Calculated properties

AsFLaRh (P4/nmm), (101) surface, 7.3-Å-thick slab / OFR2 / electron affinity: 2.8 eV
InTe (R-3m), freestanding sheet, 1L nanosheet / rVV10 / electron affinity: 4.3 eV
AcIPt, freestanding sheet / r2SCAN+rVV10 / electron affinity: 3.9 eV
PRbZn (P-6m2), (11-20) surface, 12.2-Å-thick slab / HSE / electron affinity: 1.9 eV
Fr₂RbSb (P6₃/mmc), (0001) surface, 18.0-Å-thick slab / r²SCAN / electron affinity: 1.5 eV
CsLiTlBi (R3m), (11-20) surface, 7.3 Å film / HSE / electron affinity: 2.5 eV
PtTe2, sheet / HSE / electron affinity: 3.9 eV
GeO, S substitutional on O (S_O) in a sheet, 1 out of 16 / HISS (remark: doubtful) / electron affinity: 2.6 eV
As₂Se₃ (C2/m), freestanding sheet, 2 monolayers / rev-vdW-DF2 / electron affinity: 4.7 eV
CaCu₂GeSe₄ (I-42m), (100) surface, 12.2-Å-thick slab / DFT-LDA / electron affinity: 4.0 eV
O₆Si₂W (C2/c), (001) surface, 4.8-Å-thick slab / HSE / electron affinity: 5.0 eV
CsHO₇S₂ (P-1), (001) surface, 8.6-Å-thick slab / r²SCAN / electron affinity: 1.2 eV
Hg₄MgSe₅ (I-4m2), (100) surface, 8.7-Å-thick slab / r²SCAN / electron affinity: 4.7 eV
GeSe, Al substitutional on Ge (Al_Ge) in a sheet, doped with 3.7% aluminum / r2SCAN+rVV10 (remark: doubtful) / electron affinity: 3.5 eV
BaKSb (F-43m), (110) surface, 14.4-Å-thick slab / MGGAC / electron affinity: 1.6 eV
Li2BrI (Cm), (010) surface, 8.6 Å film / HSE / electron affinity: 1.8 eV
CsSe₂TeTl (C2/m), (010) surface, 8.1-Å-thick slab / r2SCAN+rVV10 / electron affinity: 3.8 eV
BaSr3S4 (P4/mmm), (110) surface, 6.1 Å film / PBEsol+D3(BJ) / electron affinity: 1.5 eV
Ba₂F₆Ni, film, in (0001) orientation,, thickness: approx. 9 Å, indexing: ordered cell, substitution: Ca for outermost Ba / GGA-PBEsol / electron affinity: 3.5 eV
Bi₂SSb₂Te₅ (Cm), freestanding sheet, 2 monolayers / r2SCAN+D3(BJ) / electron affinity: 4.4 eV
Ga₄S₂SeTe, freestanding sheet / r2SCAN+D4 (remark: doubtful) / electron affinity: 3.6 eV
Cs2AgIrCl6 (Fm-3m), (110) surface, 7.1 Å film / r²SCAN / electron affinity: 4.6 eV
SSeSnZn, Cd substitutional on Zn (Cd_Zn) in a sheet, 1 out of 9 / AM05 (remark: doubtful) / electron affinity: 3.9 eV
AuCuRb₂Te₂ (C2/m), (010) surface, 8.1-Å-thick slab / HSE / electron affinity: 2.8 eV
AuInSe₃Sn (Cmcm), (110) surface, 11.5-Å-thick slab / GAM / electron affinity: 4.6 eV
Cs₂MgSnTe₄ (I-42m), (100) surface, 13.6-Å-thick slab / PBEsol+D3(BJ) / electron affinity: 3.8 eV
Hf3TiS3Se5, sheet / GGA-PBEsol / electron affinity: 5.4 eV
Br₃CaIn (Cmcm), (010) surface, 13.8-Å-thick slab / HSE / electron affinity: 2.6 eV
MgPb3S2Se2 (R3m), (11-20) surface, 4.1 Å film / GGA-PBEsol / electron affinity: 3.0 eV
Al₂As₂Ga₃Sb₃ (I-4m2), (100) surface, 6.3-Å-thick slab / r²SCAN (remark: doubtful: the cells may differ in a second way, such as a distortion that only some of them made, so their differences needn't come from the stated change) / electron affinity: 4.8 eV
Pt2S3Se (P21/m), sheet, 2 layers / DFT-LDA / electron affinity: 4.9 eV
B₃InN₄ (P3m1), (11-20) surface, 5.5-Å-thick slab / HSE (remark: doubtful: the cells may differ in a second way, such as a distortion that only some of them made, so their differences needn't come from the stated change) / electron affinity: 3.7 eV